ordered Al₀.₂₅Ga₀.₇₅P (P-43m), +1.5% isotropic strain within the (001) plane; PBE+D3(BJ); V/N: 21 Å3/atom
Rh2O3(II)-type diindium trioxide, +0.5% isotropic strain within the (001) plane; SCAN; calculated Eg^dir: 1.425 eV; vs measured: unstrained In2O3 (Ia-3): band gap = 2.6 eV